Calculated properties

- In2Sc3GaN6 (Cm, #8): LDA theoretical electronic band gap 2.00 eV